First-principles data

rhombohedral LaAu₉In₂ (space group R3̄m) by DFT (r2SCAN) → ħω_p (intraband, unscreened) 4.11 eV, minimum principal-axis bare plasma energy ħω_p,min 4.01 eV, plasmonic figure of merit −ε′/ε″ at 633 nm 0.63, percentage of solar radiation absorbed by an opaque slab 32 %, daylight transmission at 10 nm thickness 30 %, bandwidth of hyperbolic dispersion 0.00 eV
orthorhombic MoCrNiRh (space group Pmmm) by DFT (r2SCAN) → ħω_p (intraband, unscreened) 5.19 eV, minimum principal-axis bare plasma energy ħω_p,min 4.72 eV, energy of the lowest plasmon mode 9.43 eV, percentage of solar radiation absorbed by an opaque slab 34 %, daylight transmission at 10 nm thickness 9 %, bandwidth of hyperbolic dispersion 0.00 eV
monoclinic La₄GeTeSe₂ (space group P2/m) by r²SCAN+rVV10 → ħω_p (intraband, unscreened) 3.51 eV, minimum principal-axis bare plasma energy ħω_p,min 3.17 eV, energy of the lowest plasmon mode 10.97 eV, percentage of solar radiation absorbed by an opaque slab 63 %, daylight transmission at 10 nm thickness 56 %, bandwidth of hyperbolic dispersion 0.00 eV
hexagonal Hf₆Ga₂B (space group P6̄2m) by DFT (r2SCAN) → ħω_p (intraband, unscreened) 3.39 eV, minimum principal-axis bare plasma energy ħω_p,min 1.88 eV, energy of the lowest plasmon mode 18.64 eV, percentage of solar radiation absorbed by an opaque slab 46 %, daylight transmission at 10 nm thickness 23 %, bandwidth of hyperbolic dispersion 0.00 eV
Ca2PtCu2 (space group Immm) by DFT (r2SCAN) → ħω_p (intraband, unscreened) 5.09 eV, minimum principal-axis bare plasma energy ħω_p,min 4.04 eV, energy of the lowest plasmon mode 8.72 eV, plasmonic figure of merit −ε′/ε″ at 633 nm 0.51, percentage of solar radiation absorbed by an opaque slab 42 %, daylight transmission at 10 nm thickness 44 %
ScMg5 (space group Cmmm) by DFT (r2SCAN) → ħω_p (intraband, unscreened) 4.75 eV, minimum principal-axis bare plasma energy ħω_p,min 4.10 eV, energy of the lowest plasmon mode 11.21 eV, plasmonic figure of merit −ε′/ε″ at 633 nm 0.72, percentage of solar radiation absorbed by an opaque slab 27 %, daylight transmission at 10 nm thickness 22 %
SrPtZnAl (space group R3m) by DFT (r2SCAN) → ħω_p (intraband, unscreened) 5.16 eV, minimum principal-axis bare plasma energy ħω_p,min 2.61 eV, energy of the lowest plasmon mode 12.04 eV, plasmonic figure of merit −ε′/ε″ at 633 nm 1.2, percentage of solar radiation absorbed by an opaque slab 36 %, daylight transmission at 10 nm thickness 51 %
monoclinic YCu₂Se₃ (space group C2/m) by DFT (r2SCAN) → ħω_p (intraband, unscreened) 2.03 eV, minimum principal-axis bare plasma energy ħω_p,min 1.34 eV, energy of the lowest plasmon mode 16.32 eV, percentage of solar radiation absorbed by an opaque slab 72 %, daylight transmission at 10 nm thickness 72 %, bandwidth of hyperbolic dispersion 0.00 eV
tetragonal Ag₆ZnIn (space group P4/mmm) by DFT (r2SCAN) → ħω_p (intraband, unscreened) 7.87 eV, minimum principal-axis bare plasma energy ħω_p,min 7.71 eV, plasmonic figure of merit −ε′/ε″ at 633 nm 2.2, percentage of solar radiation absorbed by an opaque slab 15 %, daylight transmission at 10 nm thickness 35 %, bandwidth of hyperbolic dispersion 0.00 eV
HfTiN2 (space group R-3m) by DFT (r2SCAN) → ħω_p (intraband, unscreened) 7.12 eV, minimum principal-axis bare plasma energy ħω_p,min 6.43 eV, energy of the lowest plasmon mode 15.43 eV, plasmonic figure of merit −ε′/ε″ at 633 nm 3.1, percentage of solar radiation absorbed by an opaque slab 21 %, daylight transmission at 10 nm thickness 62 %
hexagonal LaYPt₄Sn₂ (space group P6̄m2) by DFT (r2SCAN) → ħω_p (intraband, unscreened) 4.82 eV, minimum principal-axis bare plasma energy ħω_p,min 3.21 eV, energy of the lowest plasmon mode 12.81 eV, plasmonic figure of merit −ε′/ε″ at 633 nm 0.17, percentage of solar radiation absorbed by an opaque slab 43 %, daylight transmission at 10 nm thickness 45 %
rhombohedral Sc₄Pd₂PtAg (space group R3̄m) by DFT (r2SCAN) → ħω_p (intraband, unscreened) 4.79 eV, energy of the lowest plasmon mode 11.66 eV, plasmonic figure of merit −ε′/ε″ at 633 nm 0.89, percentage of solar radiation absorbed by an opaque slab 38 %, daylight transmission at 10 nm thickness 60 %, bandwidth of hyperbolic dispersion 0.00 eV
rhombohedral SrAu₄Ga₂Al (space group R3̄m) by DFT (r2SCAN) → ħω_p (intraband, unscreened) 5.69 eV, minimum principal-axis bare plasma energy ħω_p,min 2.56 eV, energy of the lowest plasmon mode 11.61 eV, plasmonic figure of merit −ε′/ε″ at 633 nm 0.31, percentage of solar radiation absorbed by an opaque slab 29 %, daylight transmission at 10 nm thickness 19 %
tetragonal CaCo₂Si₂N (space group I4/mmm) by DFT (r2SCAN) → ħω_p (intraband, unscreened) 3.27 eV, minimum principal-axis bare plasma energy ħω_p,min 2.89 eV, energy of the lowest plasmon mode 17.65 eV, percentage of solar radiation absorbed by an opaque slab 57 %, daylight transmission at 10 nm thickness 37 %, bandwidth of hyperbolic dispersion 0.00 eV
La6SnS5 (space group C2/m) by r²SCAN+rVV10 → ħω_p (intraband, unscreened) 3.39 eV, minimum principal-axis bare plasma energy ħω_p,min 3.20 eV, energy of the lowest plasmon mode 11.70 eV, plasmonic figure of merit −ε′/ε″ at 633 nm 0.01, percentage of solar radiation absorbed by an opaque slab 55 %, daylight transmission at 10 nm thickness 59 %
cubic ordered Mg₀.₅Zn₀.₅Ag (space group Fm3̄m) by DFT (r2SCAN) → ħω_p (intraband, unscreened) 8.94 eV, energy of the lowest plasmon mode 7.87 eV, plasmonic figure of merit −ε′/ε″ at 633 nm 4.6, percentage of solar radiation absorbed by an opaque slab 18 %, daylight transmission at 10 nm thickness 54 %, mean ε2 over 800–2500 nm (interband only, no Drude term) 7.4
tetragonal SrMgRh₂Ge₂ (space group P4mm) by DFT (r2SCAN) → ħω_p (intraband, unscreened) 3.60 eV, minimum principal-axis bare plasma energy ħω_p,min 3.39 eV, energy of the lowest plasmon mode 13.84 eV, percentage of solar radiation absorbed by an opaque slab 49 %, daylight transmission at 10 nm thickness 29 %, bandwidth of hyperbolic dispersion 0.00 eV
rhombohedral FePd₂Ag (space group R3m) by DFT (r2SCAN) → ħω_p (intraband, unscreened) 6.52 eV, minimum principal-axis bare plasma energy ħω_p,min 5.56 eV, plasmonic figure of merit −ε′/ε″ at 633 nm 0.39, percentage of solar radiation absorbed by an opaque slab 33 %, daylight transmission at 10 nm thickness 27 %, bandwidth of hyperbolic dispersion 0.00 eV
WPd12Ga3 (space group P4/mmm) by DFT (r2SCAN) → ħω_p (intraband, unscreened) 2.67 eV, minimum principal-axis bare plasma energy ħω_p,min 1.70 eV, plasmonic figure of merit −ε′/ε″ at 633 nm 0.17, percentage of solar radiation absorbed by an opaque slab 37 %, daylight transmission at 10 nm thickness 15 %, bandwidth of hyperbolic dispersion 0.00 eV
monoclinic SrCuAl (space group C2/m) by DFT (r2SCAN) → ħω_p (intraband, unscreened) 3.71 eV, minimum principal-axis bare plasma energy ħω_p,min 2.69 eV, energy of the lowest plasmon mode 11.06 eV, plasmonic figure of merit −ε′/ε″ at 633 nm 0.56, percentage of solar radiation absorbed by an opaque slab 39 %, daylight transmission at 10 nm thickness 37 %
trigonal Co₂RhIr₂ (space group P3̄m1) by DFT (r2SCAN) → ħω_p (intraband, unscreened) 6.65 eV, minimum principal-axis bare plasma energy ħω_p,min 4.96 eV, plasmonic figure of merit −ε′/ε″ at 633 nm 0.76, percentage of solar radiation absorbed by an opaque slab 23 %, daylight transmission at 10 nm thickness 12 %, bandwidth of hyperbolic dispersion 0.00 eV
Y2Pt5B (space group Cm) by DFT (r2SCAN) → ħω_p (intraband, unscreened) 3.61 eV, minimum principal-axis bare plasma energy ħω_p,min 2.92 eV, plasmonic figure of merit −ε′/ε″ at 633 nm 0.04, percentage of solar radiation absorbed by an opaque slab 42 %, daylight transmission at 10 nm thickness 24 %, bandwidth of hyperbolic dispersion 0.00 eV
tetragonal CaPdAuGa₂ (space group P4/nmm) by DFT (r2SCAN) → ħω_p (intraband, unscreened) 4.73 eV, minimum principal-axis bare plasma energy ħω_p,min 3.15 eV, energy of the lowest plasmon mode 11.98 eV, plasmonic figure of merit −ε′/ε″ at 633 nm 0.89, percentage of solar radiation absorbed by an opaque slab 30 %, daylight transmission at 10 nm thickness 31 %
hexagonal YRu₆P₄ (space group P6̄m2) by DFT (r2SCAN) → ħω_p (intraband, unscreened) 3.13 eV, minimum principal-axis bare plasma energy ħω_p,min 2.36 eV, energy of the lowest plasmon mode 22.33 eV, percentage of solar radiation absorbed by an opaque slab 46 %, daylight transmission at 10 nm thickness 22 %, bandwidth of hyperbolic dispersion 0.00 eV